First-principles data

The reaction O-Ni(acac)* + H2S → O-Ni(SH)* + Hacac (co-reactant's ligand exchange; following O-H* + Ni(acac)2 → O-Ni(acac)* + Hacac; the grafted Ni is bonded to one O and one OH of the surface) on α-cristobalite SiO2(101) with 4.9 single silanols per nm² (1.63 nm² cell) was studied in transition-state theory on ωB97M-V//r2SCAN+rVV10 (remark: r2SCAN+rVV10 missed its lab check on barriers; the products lie above the transition state), where its log k (base 10, s⁻¹) referenced to the adsorbed state, T = 300 °C equals 7.3 and its log k (base 10, s⁻¹) referenced to the adsorbed state, T = 400 °C equals 8.1. The reaction Si(SiH3)4(g) → Si(SiH3)3* + SiH3* (dissociative adsorption) at the two atoms of one dimer (bare Ge and bare Ge) on H-terminated Ge(001)-(2×1) except at the reaction site (cell cross-section 2.56 nm² parallel to the surface) was studied in transition-state theory on r2SCAN+rVV10 (remark: this method missed its lab check on barriers; a lower path may exist), where its log k (base 10, s⁻¹) referenced to the adsorbed state, T = 300 °C equals 4.9, its log k (base 10, s⁻¹) referenced to the adsorbed state, T = 400 °C equals 6.0 and its log k (base 10, s⁻¹) referenced to the adsorbed state, T = 500 °C equals 6.8. The etch step (*N)3Si(NH2) + HF(g) + NH3(g) → (*N)3SiF + NH3(g) + NH3(g) (HF replacing NH2, with NH3 as the proton's relay) on (10$\bar{1}$0) face of beta-Si$_{3}$N$_{4}$ carrying 4.5 NH$_{2}$ and 4.5 NH groups per square nanometer (computational cell spanning 1.32 nm² in the surface plane) was studied in transition-state theory on HSE06-D3(BJ)//r2SCAN+rVV10 (remark: r2SCAN+rVV10 missed its lab check on barriers), where its decadic logarithm of the barrier-crossing rate constant in s⁻¹ from the adsorbed state at 25 °C equals -1.4, its decadic logarithm of the barrier-crossing rate constant in s⁻¹ from the adsorbed state at 250 °C equals 5.3 and its decadic logarithm of the barrier-crossing rate constant in s⁻¹ from the adsorbed state at 600 °C equals 9.0. Within transition-state theory on rev-vdW-DF2//r2SCAN+rVV10, the reaction SnH2* → SnH* + H* (decomposition of an adsorbed fragment; the group's H moves to a surface Si atom that is two bonds from its site) bridging the two atoms of one dimer (Si and Si) on Si$_{0.5}$Ge$_{0.5}$(001)-(2×1) at the Si in-plane lattice parameter (ε = −2.0%), otherwise clean (cell cross-section 2.36 nm² parallel to the surface) (remark: r2SCAN+rVV10 missed its lab check on barriers; may be too high, as neighbouring dimers tilt alike at a saddle; may include a dimer's change of tilt; one random arrangement of the alloy) is found to have a decadic logarithm of the kinetic constant for passing over the barrier, k in s⁻¹, at 400 °C of 10.8, a decadic logarithm of the kinetic constant for passing over the barrier, k in s⁻¹, at 600 °C of 11.2, a decadic logarithm of the kinetic constant for passing over the barrier, k in s⁻¹, at 800 °C of 11.5 and a decadic logarithm of the kinetic constant for passing over the barrier, k in s⁻¹, at 1000 °C of 11.7.